First-principles data

CdGa$_4$As$_4$S (R3m, rhombohedral) by PET-OMAD-S (machine-learned potential) => ΔH$_f$ -0.37 eV/atom
NaBiZr2O6 (R3) by SevenNet-0 (machine-learned potential) => ΔH$_f$ -2.59 eV/atom
Zr2VGaN (Cmc21) by PBEsol => ΔH$_f$ -0.96 eV/atom
LaTiO (P4/nmm, tetragonal) by r2SCAN => ΔH$_f$ -1.96 eV/atom
Pt$_2$Pd$_2$Zn (Immm, orthorhombic) by RPA@r2SCAN => ΔH$_f$ -0.28 eV/atom
Mg$_2$CdTeO$_6$ (R3, rhombohedral) by RPA@r2SCAN => ΔH$_f$ -2.03 eV/atom
Ta4TeSe7 (P3m1) by HSE06+D3(BJ) => ΔH$_f$ -0.83 eV/atom
Ag2CdGeS2Te2 (Fmm2) by LAK (remark: doubtful: it includes the strain energy of another functional's geometry) => ΔH$_f$ -0.35 eV/atom
ZrTiW4 (F-43m) by HSE06 (remark: doubtful: it includes the strain energy of another functional's geometry) => ΔH$_f$ -0.03 eV/atom
anti-B-sesquioxide-type trimagnesium dinitride by PBEsol => ΔH$_f$ -0.73 eV/atom [measured: Mg3N2 (cubic, Ia-3): formation enthalpy = -461 kJ/mol]
Rh6SnSb (Fm-3m) by RPA@r2SCAN => ΔH$_f$ -0.27 eV/atom
P$_2$Te$_3$ (C2/m, monoclinic) by mBEEF (remark: doubtful: it includes the strain energy of another functional's geometry) => ΔH$_f$ 0.23 eV/atom
PbSiGe$_4$ (Cc, monoclinic) by SCAN (remark: doubtful: it includes the strain energy of another functional's geometry) => ΔH$_f$ 0.11 eV/atom
InAl$_3$N$_3$Sb (Pm, monoclinic) by SevenNet-0 (machine-learned potential) (remark: doubtful: it relaxed to a cell whose proportions differ from the given one's by over 8%) => ΔH$_f$ -0.52 eV/atom
Ir2PdAl3 (P4/mmm) by HSE06 (remark: doubtful: it includes the strain energy of another functional's geometry) => ΔH$_f$ -1.12 eV/atom
Ni$_2$CuTi (I4/mmm, tetragonal) by vdW-DF-cx (remark: doubtful: it includes the strain energy of another functional's geometry) => ΔH$_f$ -0.37 eV/atom